DFT results

orthorhombic Ba₃HfF₁₀ (#47), cell parameters taken from Pb₃HfF₁₀ / GGA-PBE (remark: doubtful) / me*: 8.24 m_0
rhombohedral YAlO₃ (#155), -1.2% uniaxial deformation along [11̄00] / GGA-PBEsol / me*: 0.49 m_0
CdAl4O7 (C2/c), +1.2% uniaxial strain along [100] / GGA-PBEsol / me*: 0.39 m_0
SrAl2HfO6 (P4/mmm) / GGA-PBEsol / me*: 0.55 m_0
Al2S2Te (I41md), on the lattice of Ga2S2Te / GGA-PBEsol / me*: 0.41 m_0
wurtzite AlN (P63mc) / WC / me*: 0.29 m_0
monoclinic GaAl₆NAs₆ (#8) / r²SCAN (remark: doubtful) / me*: 0.55 m_0
3R-MoSSe, uniaxial [112̄0] strain of +2%, laterally clamped / rev-vdW-DF2 (remark: doubtful) / me*: 0.70 m_0
wurtzite AlP (#186) / LDA / me*: 0.32 m_0
orthorhombic Al₅NP₄ (#44) / PBE+D3 / me*: 0.44 m_0
monoclinic LiBO₂, -1.5% uniaxial deformation along [001] / GGA-PBEsol / me*: 0.62 m_0
monoclinic TaNbO₅ (#10) / LAK (remark: doubtful) / me*: 0.75 m_0
trigonal ScInAl₂O₆ (#164) / r²SCAN / me*: 0.46 m_0
monoclinic Ga₅AlN₂P₄ (#8) / PBE+D4 / me*: 0.12 m_0
hexagonal BaSrMn₂O₆ (#187), +2.4% uniaxial deformation along [11̄00] / GGA-PBE (remark: not the ground state; doubtful: the gap is so narrow that the bands may be inverted) / me*: 0.84 m_0
zircon-type ScPO4 (I41/amd) / rSCAN (remark: doubtful) / me*: 4.41 m_0
rhombohedral CaCN₂ (#166), +3% [0001]/[11̄00] shear strain / PW91 / me*: 0.62 m_0
trigonal WMoSSe₃ (#156), +2% uniaxial deformation along [112̄0] / PBE+D3(BJ) (remark: doubtful) / me*: 0.73 m_0
WMoSe2Te2 (P3m1), +1.5% biaxial strain in the (0001) plane / r²SCAN / me*: 0.51 m_0
monoclinic Hf₃Ti₃N₄O₆ (#8) / GGA-PBEsol / me*: 0.98 m_0
monoclinic In₄Ga₃AlN₈ (#6), biaxially strained by +1% in the (001) plane / GGA-PBE / me*: 0.08 m_0
orthorhombic RbBF₄ (#63) / GGA-PBEsol / me*: 0.63 m_0
orthorhombic Sr₂LaTaO₆ (#25) / WC / me*: 0.50 m_0
MgS (P63mc) / LDA / me*: 0.24 m_0